Calculated properties

We ran transition-state theory on rev-vdW-DF2//r²SCAN+rVV10 on the reaction MoCl5 → MoCl4* + Cl* at a full inhibitor layer of diethyl disulfide (bound by Et2S2 → 2 C2H5S*; 2.8 per nm²) on bare (100) face of TiN (lateral cell area 1.78 nm², under 10 Pa of gas) (remark: not checked against measurements; from a constrained structure, not a true saddle; its electronic state is in doubt; the adsorbed precursor is ionized, so this holds only at about one per cell; the top may be a constrained point on the way into the layer; with estimated vibrations) and found that its Arrhenius Ea of the reaction from the adsorbed state at 400 °C is 0.69 eV, its log10 of the first-order rate constant for reaction of the adsorbed species, in s⁻¹, at 400 °C is 7.0 and its log10 of the gross forward rate per site in s⁻¹ at 400 °C, not corrected for the reverse reaction is 1.9.
We ran transition-state theory on ωB97M-V//r²SCAN+rVV10 on the reaction Mo(NMe2)3* + H2 → MoH(NMe2)2* + HNMe2 on methylated amorphous SiO2 (a model of SiOCH), with 2.8 Si-CH3 and 1.4 OH per nm², carrying the product of O-H* + Mo(NMe2)4 → O-Mo(NMe2)3* + HNMe2 (lateral cell area 1.45 nm², under 10 Pa of gas) (remark: not checked against measurements; a bond of the adsorbed molecule is much longer than in the gas; one patch of a glass that a learned potential made; the reference surface isn't in its lowest form; the reference surface relaxed to a lower form; the slab may have a lower form) and found that its Arrhenius Ea of the reaction from the adsorbed state at 250 °C is 0.94 eV and its log10 of the first-order rate constant for reaction of the adsorbed species, in s⁻¹, at 250 °C is 3.9.
When the reaction Ru(tmm)(CO)3 → Ru(tmm)(CO)2* + CO* (Ru(tmm)(CO)3 = tricarbonyl(trimethylenemethane)ruthenium) at a full inhibitor layer of butylsilane (bound by SiH3(nBu) → SiC4H10* + H2; 6.3 per nm²) on bare ruthenium(0001) (lateral cell area 1.57 nm², under 10 Pa of gas) is calculated with transition-state theory on r²SCAN+rVV10 (remark: not checked against measurements; from a constrained structure, not a true saddle; other bonds change too; the inhibitors move aside, over an unknown barrier; the reference layer relaxed to a lower form; with estimated vibrations), the Arrhenius Ea of the reaction from the adsorbed state at 250 °C is 6.84 eV, the log10 of the frequency factor for reaction of the adsorbed molecule in s⁻¹ at 250 °C is 12.5, the log10 of the first-order rate constant for reaction of the adsorbed species, in s⁻¹, at 250 °C is -53.5 and the decadic logarithm of the reaction probability per incident molecule at 250 °C is -68.4.
When the reaction Si-H* + MoO2Cl2 → Si-MoO2Cl* + HCl (with one of its O inserted into a bond of the surface) on 2×1-reconstructed Si(100) with both atoms of each dimer terminated by one H apiece (lateral cell area 1.18 nm², under 10 Pa of gas) is calculated with transition-state theory on HSE06-D3(BJ)//r²SCAN+rVV10 (remark: r2SCAN+rVV10 missed its lab check on sticking probabilities; a lower, reacted state exists; a spin crossing wasn't calculated; a structure isn't fully relaxed; other bonds change too; the saddle may be that of another motion; with estimated vibrations), the Arrhenius Ea of the reaction from the adsorbed state at 250 °C is 1.06 eV, the log10 of the first-order rate constant for reaction of the adsorbed species, in s⁻¹, at 250 °C is 2.7, the log10 of the backward rate constant (s⁻¹) at 250 °C is 4.2 and the decadic logarithm of the reaction probability per incident molecule at 250 °C is -8.7.
We ran transition-state theory on rev-vdW-DF2//r²SCAN+rVV10 on the reaction O-H* + HfCl4 → O-HfCl3* + HCl at a full inhibitor layer of (dimethylamino)trimethylsilane (bound by SiMe3(NMe2) + H* → SiC3H9* + C2H7N; 2.8 per nm²), less one molecule per cell, on hydroxylated wurtzite ZnO(0001) (5.6 bridging OH/nm²) (lateral cell area 1.44 nm², under 10 Pa of gas) (remark: not checked against measurements; from a constrained structure, not a true saddle; the polar slab has an unscreened field; the products lie above the transition state; with estimated vibrations) and found that its Arrhenius Ea of the reaction from the adsorbed state at 250 °C is 0.80 eV, its log10 of the first-order rate constant for reaction of the adsorbed species, in s⁻¹, at 250 °C is 5.4 and its decadic logarithm of the reaction probability per incident molecule at 250 °C is 0.0.
We ran transition-state theory on optB88-vdW//r²SCAN+rVV10 on the reaction Ru(EtCp)(dmpd) → Ru(dmpd)* + EtCp* (Ru(EtCp)(dmpd) = (2,4-dimethylpentadienyl)(ethylcyclopentadienyl)ruthenium) at a full inhibitor layer of aniline (bound by aniline → C6H6N* + ½ H2; 5.4 per nm²) on bare copper(111) (lateral cell area 1.48 nm², under 10 Pa of gas) (remark: not checked against measurements; a surface atom is drawn up, over an unknown barrier; from a constrained structure, not a true saddle; with estimated vibrations) and found that its Arrhenius Ea of the reaction from the adsorbed state at 250 °C is 2.90 eV, its log10 of the first-order rate constant for reaction of the adsorbed species, in s⁻¹, at 250 °C is -14.3 and its decadic logarithm of the reaction probability per incident molecule at 250 °C is -27.9.
We ran transition-state theory on HSE06-D3(BJ)//r²SCAN+rVV10 on the reaction O-H* + Mo(PhEt)2 → O-Mo(PhEt)(PhEt·H)* (Mo(PhEt)2 = bis(ethylbenzene)molybdenum) on amorphous Si2N2O with 1.7 NH2, 3.4 OH and 3.4 NH per nm² (1.18 nm² cell, gas at 10 Pa) (remark: r2SCAN+rVV10 missed its lab check on sticking probabilities; a higher saddle may lie on the way; a lower path may exist; an unconfirmed saddle; from a constrained structure, not a true saddle; its edge-sharing tetrahedra may be unusually reactive; one patch of a glass that a learned potential made; the slab has a lower form) and found that its Arrhenius Ea of the reaction from the adsorbed state at 250 °C is 1.56 eV, its log10 of the first-order rate constant for reaction of the adsorbed species, in s⁻¹, at 250 °C is -3.2, its log10 of the backward rate constant (s⁻¹) at 250 °C is 7.5 and its log10 of the gross forward rate per site in s⁻¹ at 250 °C, not corrected for the reverse reaction is -7.8.
When the reaction Hf(NEtMe)4 → C12H31HfN4* + H* (by C-H scission; Hf(NEtMe)4 = tetrakis(ethylmethylamido)hafnium) on bare (110) face of NiAl (lateral cell area 0.92 nm², under 10 Pa of gas) is calculated with transition-state theory on rev-vdW-DF2//r²SCAN+rVV10 (remark: this method missed its lab check on sticking probabilities; crowded by its periodic images; with estimated vibrations), the Arrhenius Ea of the reaction from the adsorbed state at 250 °C is 0.70 eV, the log10 of the first-order rate constant for reaction of the adsorbed species, in s⁻¹, at 250 °C is 6.6, the log10 of the backward rate constant (s⁻¹) at 250 °C is 10.5 and the decadic logarithm of the reaction probability per incident molecule at 250 °C is 0.0.
We ran transition-state theory on rev-vdW-DF2//r²SCAN+rVV10 on the reaction O-H* + Zr(NMe2)4 → O-Zr(NMe2)3* + HNMe2 (Zr(NMe2)4 = tetrakis(dimethylamido)zirconium) at a full inhibitor layer of butanethiol (bound by BuSH + OH* → C4H9S* + H2O; 3.0 per nm²), less one molecule per cell, on m-ZrO2(-111) hydroxylated with 4.5 bridging OH nm⁻² (lateral cell area 1.33 nm², under 10 Pa of gas) (remark: not checked against measurements; an unconfirmed saddle; other bonds change too; with estimated vibrations) and found that its Arrhenius Ea of the reaction from the adsorbed state at 250 °C is 0.37 eV, its log10 of the first-order rate constant for reaction of the adsorbed species, in s⁻¹, at 250 °C is 9.5, its log10 of the backward rate constant (s⁻¹) at 250 °C is 11.2 and its decadic logarithm of the reaction probability per incident molecule at 250 °C is -5.7.
We ran transition-state theory on r²SCAN+rVV10 on the reaction Hf(NMe2)4 → Hf(NMe2)3* + NMe2* (Hf(NMe2)4 = tetrakis(dimethylamido)hafnium) at a full inhibitor layer of aniline (bound by aniline → C6H6N* + H*; 1.7 per nm²), less one molecule per cell, on clean amorphous HfO2 (lateral cell area 1.19 nm², under 10 Pa of gas) (remark: not checked against measurements; from a constrained structure, not a true saddle; one patch of a glass that a learned potential made; the constraint may raise the top; the reference layer relaxed to a lower form; with estimated vibrations) and found that its Arrhenius Ea of the reaction from the adsorbed state at 250 °C is 1.05 eV, its log10 of the frequency factor for reaction of the adsorbed molecule in s⁻¹ at 250 °C is 13.1, its log10 of the first-order rate constant for reaction of the adsorbed species, in s⁻¹, at 250 °C is 3.0 and its decadic logarithm of the reaction probability per incident molecule at 250 °C is 0.0.
We ran transition-state theory on rev-vdW-DF2//r²SCAN+rVV10 on the reaction Hf(NMe2)4 → C8H23HfN4* + H* (by C-H scission; Hf(NMe2)4 = tetrakis(dimethylamido)hafnium) at a full inhibitor layer of 1-hexene (bound by BuCHCH2 → C6H11* + ½ H2; 3.4 per nm²), less one molecule per cell, on bare W(110) (1.48 nm² cell, gas at 10 Pa) (remark: not checked against measurements; with estimated vibrations) and found that its Arrhenius Ea of the reaction from the adsorbed state at 250 °C is 0.77 eV, its log10 of the first-order rate constant for reaction of the adsorbed species, in s⁻¹, at 250 °C is 1.1, its log10 of the backward rate constant (s⁻¹) at 250 °C is 6.8 and its decadic logarithm of the reaction probability per incident molecule at 250 °C is -11.5.
When the reaction RuCp2 → C10H9Ru* + H* (by C-H scission, on the surface's metal atoms; RuCp2 = bis(cyclopentadienyl)ruthenium) on 0.50 ML O/Mo(110) in the (2×1) phase (3-fold hollow sites) (lateral cell area 1.12 nm², under 10 Pa of gas) is calculated with transition-state theory on optB88-vdW//r²SCAN+rVV10 (remark: r2SCAN+rVV10 missed its lab check on sticking probabilities), the Arrhenius Ea of the reaction from the adsorbed state at 250 °C is 0.71 eV, the log10 of the first-order rate constant for reaction of the adsorbed species, in s⁻¹, at 250 °C is 5.5, the log10 of the backward rate constant (s⁻¹) at 250 °C is 5.8 and the decadic logarithm of the reaction probability per incident molecule at 250 °C is -3.9.
We ran transition-state theory on rev-vdW-DF2//r²SCAN+rVV10 on the reaction [C4H9S]* + MoCl5 → Cl* + [C4H9S]MoCl4 at a full inhibitor layer of butanethiol (bound by BuSH + OH* → C4H9S* + H2O; 5.8 per nm²) on (0001) facet of hexagonal La2O3 bearing 10.0 hydroxyl (OH) groups per square nanometer (lateral cell area 1.20 nm², under 10 Pa of gas) (remark: not checked against measurements; a higher saddle may lie on the way; an unconfirmed saddle; the slab has a lower form; the surface has many forms, and lower ones may exist; with estimated vibrations) and found that its Arrhenius Ea of the reaction from the adsorbed state at 400 °C is 3.39 eV, its log10 of the first-order rate constant for reaction of the adsorbed species, in s⁻¹, at 400 °C is -13.9 and its decadic logarithm of the reaction probability per incident molecule at 400 °C is -28.0.
When the reaction MoCl5 → MoCl4* + Cl* at a full inhibitor layer of butylphosphonic acid (bound by BuPO3H2 → PC4H10O3* + ½ H2; 5.4 per nm²) on bare cobalt(0001) (lateral cell area 1.47 nm², under 10 Pa of gas) is calculated with transition-state theory on r²SCAN+rVV10 (remark: not checked against measurements; a surface atom is drawn up, over an unknown barrier; an upper limit; from a constrained structure, not a true saddle; the adsorbed precursor is ionized, so this holds only at about one per cell; the true top may be higher; with estimated vibrations), the Arrhenius Ea of the reaction from the adsorbed state at 400 °C is 3.13 eV, the log10 of the frequency factor for reaction of the adsorbed molecule in s⁻¹ at 400 °C is 12.1 and the log10 of the first-order rate constant for reaction of the adsorbed species, in s⁻¹, at 400 °C is -11.3.
We ran transition-state theory on optB88-vdW//r²SCAN+rVV10 on the reaction [C6H5N]H* + Hf(NMe2)4 → [C6H5N]Hf(NMe2)3* + HNMe2 (Hf(NMe2)4 = tetrakis(dimethylamido)hafnium) at a full inhibitor layer of aniline (bound by aniline → C6H6N* + H*; 3.6 per nm²), less one molecule per cell, on bare CoSi2(111), ending in a Si-Co-Si trilayer (1.10 nm² cell, gas at 10 Pa) (remark: not checked against measurements; an unconfirmed saddle; the true top may be higher; with estimated vibrations) and found that its Arrhenius Ea of the reaction from the adsorbed state at 250 °C is 0.78 eV, its log10 of the first-order rate constant for reaction of the adsorbed species, in s⁻¹, at 250 °C is -0.1 and its decadic logarithm of the reaction probability per incident molecule at 250 °C is -8.6.
We ran transition-state theory on r²SCAN+rVV10 on the reaction Ru(C6H6)(chd) → C12H13Ru* + H* (by C-H scission; Ru(C6H6)(chd) = (benzene)(1,3-cyclohexadiene)ruthenium) on bare (001) face of TiSi2 in the C54 structure (Strukturbericht notation) (lateral cell area 1.57 nm², under 10 Pa of gas) (remark: this method missed its lab check on sticking probabilities; a higher saddle may lie on the way; the adsorbed molecule has a nearly broken bond; the slab has a lower form) and found that its Arrhenius Ea of the reaction from the adsorbed state at 250 °C is 0.57 eV, its log10 of the frequency factor for reaction of the adsorbed molecule in s⁻¹ at 250 °C is 14.1 and its log10 of the first-order rate constant for reaction of the adsorbed species, in s⁻¹, at 250 °C is 8.6.
We ran transition-state theory on r²SCAN+rVV10 on the reaction AlMe2(OiPr) → AlMe(OiPr)* + Me* (AlMe2(OiPr) = isopropoxodimethylaluminium) on disordered RuO2 layer on Ru(0001), with 3.8 OH per nm² (a model of ruthenium's native oxide) (1.57 nm² cell, gas at 10 Pa) (remark: this method missed its lab check on sticking probabilities; a higher saddle may lie on the way; a lower, reacted state exists; a structure isn't fully relaxed; one patch of a glass that a learned potential made; the adsorbed molecule has a nearly broken bond; the reference surface relaxed to a lower form) and found that its Arrhenius Ea of the reaction from the adsorbed state at 250 °C is 0.14 eV, its log10 of the frequency factor for reaction of the adsorbed molecule in s⁻¹ at 250 °C is 13.0, its log10 of the first-order rate constant for reaction of the adsorbed species, in s⁻¹, at 250 °C is 11.6 and its log10 of the gross forward rate per site in s⁻¹ at 250 °C, not corrected for the reverse reaction is 4.3.
When the reaction Ru(cymene)(chd) → C16H21Ru* + H* (by C-H scission, and then H2O leaves to the gas, taking the surface's OH with it; Ru(cymene)(chd) = (1,3-cyclohexadiene)(p-cymene)ruthenium) on Cu2O(100) with 5.6 bridging OH per nm² (a model of copper's native oxide) (1.43 nm² cell, gas at 10 Pa) is calculated with transition-state theory on rev-vdW-DF2//r²SCAN+rVV10 (remark: this method missed its lab check on sticking probabilities; a lower path may exist; crowded by its periodic images), the Arrhenius Ea of the reaction from the adsorbed state at 250 °C is 1.38 eV and the log10 of the first-order rate constant for reaction of the adsorbed species, in s⁻¹, at 250 °C is -0.8.
When the reaction O-H* + MoCl5 → O-MoCl4* + HCl at a full inhibitor layer of phenylphosphonic acid (bound by PhPO3H2 + OH* → PC6H6O3* + H2O; 3.6 per nm²), less one molecule per cell, on amorphous Al2O3 with 7.2 OH per nm² (1.11 nm² cell, gas at 10 Pa) is calculated with transition-state theory on rev-vdW-DF2//r²SCAN+rVV10 (remark: not checked against measurements; one patch of a glass that a learned potential made; the slab has a lower form; with estimated vibrations), the Arrhenius Ea of the reaction from the adsorbed state at 400 °C is 1.22 eV, the log10 of the first-order rate constant for reaction of the adsorbed species, in s⁻¹, at 400 °C is 4.1, the log10 of the backward rate constant (s⁻¹) at 400 °C is 12.8 and the decadic logarithm of the reaction probability per incident molecule at 400 °C is -8.8.
When the reaction C4H9S* + H2O → BuSH + OH* at a full inhibitor layer of butanethiol (bound by BuSH + OH* → C4H9S* + H2O; 4.1 per nm²) on amorphous MoO3 with 4.1 OH per nm² (a model of molybdenum's native oxide) (1.46 nm² cell, gas at 10 Pa) is calculated with transition-state theory on HSE06-D3(BJ)//r²SCAN+rVV10 (remark: r2SCAN+rVV10 missed its lab check on layers' densities and losses; an upper limit; from a constrained structure, not a true saddle; one patch of a glass that a learned potential made; with estimated vibrations), the Arrhenius Ea of the reaction from the adsorbed state at 250 °C is 2.16 eV, the log10 of the first-order rate constant for reaction of the adsorbed species, in s⁻¹, at 250 °C is -6.3 and the decadic logarithm of the reaction probability per incident molecule at 250 °C is -15.7.
When the reaction MoOCl4 → MoOCl3* + Cl* on OH-terminated amorphous InGaZnO4 (6.9 OH nm⁻²) (lateral cell area 1.16 nm², under 10 Pa of gas) is calculated with transition-state theory on ωB97M-V//r²SCAN+rVV10 (remark: r2SCAN+rVV10 missed its lab check on sticking probabilities; a higher saddle may lie on the way; includes a rearrangement of the surface; one patch of a glass that a learned potential made; other bonds change too; the adsorbed molecule has a nearly broken bond; the slab has a lower form), the Arrhenius Ea of the reaction from the adsorbed state at 250 °C is 0.52 eV, the log10 of the first-order rate constant for reaction of the adsorbed species, in s⁻¹, at 250 °C is 6.8 and the log10 of the gross forward rate per site in s⁻¹ at 250 °C, not corrected for the reverse reaction is 4.2.
We ran transition-state theory on r²SCAN+rVV10 on the reaction C2H3O2* + H2 → AcOH + H* at a full inhibitor layer of acetic acid (bound by AcOH → C2H3O2* + ½ H2; 5.2 per nm²) on distorted bare cubic TaN(100) surface (lateral cell area 1.54 nm², under 10 Pa of gas) (remark: this method missed its lab check on layers' densities and losses; a structure isn't fully relaxed; the ideal slab's distortion is peculiar to this cell; the top comes before the co-reactant splits) and found that its Arrhenius Ea of the reaction from the adsorbed state at 250 °C is 1.24 eV, its log10 of the frequency factor for reaction of the adsorbed molecule in s⁻¹ at 250 °C is 12.4, its log10 of the first-order rate constant for reaction of the adsorbed species, in s⁻¹, at 250 °C is 0.5, its log10 of the backward rate constant (s⁻¹) at 250 °C is 11.9 and its decadic logarithm of the reaction probability per incident molecule at 250 °C is -24.7.
When the reaction Ge-H* + SiCl4 → Ge-Cl* + SiHCl3 on 2×1-reconstructed Ge(100) with both atoms of each dimer terminated by one H apiece (lateral cell area 1.28 nm², under 10 Pa of gas) is calculated with transition-state theory on r²SCAN+rVV10 (remark: this method missed its lab check on sticking probabilities), the Arrhenius Ea of the reaction from the adsorbed state at 250 °C is 1.50 eV, the log10 of the frequency factor for reaction of the adsorbed molecule in s⁻¹ at 250 °C is 12.2, the log10 of the first-order rate constant for reaction of the adsorbed species, in s⁻¹, at 250 °C is -2.3, the log10 of the backward rate constant (s⁻¹) at 250 °C is -1.5 and the decadic logarithm of the reaction probability per incident molecule at 250 °C is -15.8.
We ran transition-state theory on HSE06-D3(BJ)//r²SCAN+rVV10 on the reaction Mo(CO)2(NO)* + H2 → Mo(CO)(NO)(H2)* + CO on amorphous WO3 with 4.1 OH per nm² (a model of tungsten's native oxide), carrying the product of O-H* + Mo(MeCp)(CO)2(NO) → O-Mo(CO)2(NO)* + MeCpH (1.46 nm² cell, gas at 10 Pa) (remark: not checked against measurements; an approximate top, which may be no true saddle; includes a rearrangement of the surface; one patch of a glass that a learned potential made; the precursor's own reaction is doubtful) and found that its Arrhenius Ea of the reaction from the adsorbed state at 250 °C is 1.35 eV and its log10 of the first-order rate constant for reaction of the adsorbed species, in s⁻¹, at 250 °C is 1.4.